Simulation summary

Calculations on GeSSeSn(110) surface (space group Pmc21, no. 26) (11.7 Å film) with PET-OMat-S (machine-learned potential) yield a surface energy σ of 0.12 J/m2.

Calculations on barium metatantalate(100) surface (space group Pbam, no. 55) (12.2 Å film) with PBEsol yield a conduction band minimum below the vacuum level of 3.21 eV.